DFT results

r2SCAN+D3(BJ) gives ZrNbSe2Te2 (#12) a volume per atom of 26 A^3/atom. HISS+SOC predicts that a 2D sheet of Bi2S2Te (#166) (number of layers: 1) has an electron affinity χ of 5.8 eV. HISS predicts that MoSi2(001) surface (#62) (4.2 Å thick layer) has a work function Φ of 3.9 eV. Experiment gives MoSi2 (I4/mmm) a work function of 4.5 eV (approximate mid-value of reported values). hybrid DFT (HSE06) gives Sc5Ga2N7(001) surface (#12) (13.7 Å thick layer) a mean nearest-neighbor separation of 2.089 Å, a slab thickness between the outermost nuclei of 12.53 Å and a shortest nearest-neighbor distance of 2.011 Å. BLYP gives a (10-10)-cut slab of Fe2Ge (≈11 Å thick, Fe → Pt substitution at the outermost Fe sites) a density of states within about 0.2 eV of the Fermi energy of 0.762 states/eV per atom, a spin polarization P close to the Fermi level of -56.38 % and a highest spin moment of any atom of 2.423 μ_B. hybrid DFT (HSE06) gives In substituting for Cd in TlCdZrF7 (Cmcm) (1 in 4) a lattice constant a of 6.895 Å, a b of 11.29 Å, a cell length c of 8.591 Å, a mean dopant-site bond length (CN = 7) of 2.347 Å and a per-atom volume change ΔV/V_0 of 1.416 %. HISS gives a neutral Cu vacancy (7-fold site) in Ca3Cu7Zn2 (C2/m) (36-atom cell) a density of states within about 0.4 eV of the Fermi energy of 0.355 states/eV per atom. DFT (r2SCAN) gives Ga4NP2As (#8) a lattice constant a of 12.31 Å, a b of 3.732 Å and a cell length c of 6.466 Å. SOGGA11 gives a tin dopant on a magnesium site (next to 2 Au, 4 Mg and 6 Pt) in Mg6Pt5Au (#10) (1 in every 12 substituted) (remark: doubtful: it includes the strain energy of another functional's geometry) a substitution energy E_sub of 0.7 eV. DFT (r2SCAN) predicts that a lead dopant on an aluminum site in Ca2Pd4AlGe3 (#115) (1 in every 4 substituted) has a lattice constant a of 4.235 Å, a cell length c of 10.57 Å, a mean dopant-site bond length (CN = 4) of 2.722 Å and a per-atom volume change ΔV/V_0 of 1.786 %. DFT (r2SCAN) gives the (110) surface of NiVO4 (C2/c) (4.5 Å film) a highest spin moment of any atom of 0.865 μ_B. DFT-PBEsol gives Hf3Cu4SiGe (#174) a ΔH_f of -0.5 eV atom⁻¹. r2SCAN+rVV10 predicts that LaPtNi2Pd2 (Cmmm) has a volume per atom of 17 A^3/atom. DFT (r2SCAN) gives a gallium dopant on a manganese site (next to 4 Co and 4 Mn) in Mn2CoAl (#216) (1 in every 16 substituted) a computed HOMO-LUMO energy gap ΔE_HL of 0.000 eV. DFT (r2SCAN) predicts that NaLiO2 (#8) has a volume per atom of 10 A^3/atom. DFT-PBEsol gives a zinc dopant on a cobalt site in CoAg (#166) (1 in every 16 substituted) a density of states within about 0.4 eV of the Fermi energy of 1.073 states/eV per atom, a spin polarization P close to the Fermi level of -72.15 %, a cell spin magnetic moment of 24.66 μ_B and a highest spin moment of any atom of 1.772 μ_B. SOGGA predicts that a neutral copper monovacancy (site 1 of 2) in Cu3Sn (#139) (Sn-rich case, periodic cell with 32 atoms) (remark: doubtful: it includes the strain energy of another functional's geometry) has a ΔE_f of 0.4 eV. DFT (r2SCAN) gives neutral interstitial manganese in Rb2Mn3Se4 (#72) (36 atoms per supercell, pure elements as reference) (remark: not the ground state) a ΔE_f of 1.2 eV. hybrid DFT (HSE06) gives a cadmium dopant on a sodium site (site 1 of 2) in Na3TaS4 (#121) (1 in every 15 substituted) a computed largest spacing between adjacent energy levels near the Fermi level of 2.690 eV, a cell spin magnetic moment of 1 μ_B and a highest spin moment of any atom of 0.174 μ_B. SevenNet-0 (machine-learned potential) predicts that Sr2AgCuO4 (#123) has a ΔH_f of -1.6 eV atom⁻¹. rVV10 predicts that AuInTe2 (#49) has a lowest optical-branch frequency at the BZ center (negative for an imaginary mode) of 22.49 1/cm. hybrid DFT (HSE06) predicts that LiTiPtAl (#129) has a computed E_g of 0.0 eV. DFT (r2SCAN) predicts that a neutral Zr vacancy in Zr3Ti3GaSb2 (P-62m) (27-atom cell, from the pure elements) has a ΔE_f of 3.2 eV. hybrid DFT (HSE06) gives the (11-20) surface of CoRhF6 (R-3) (9.9 Å film) a highest spin moment of any atom of 3.273 μ_B.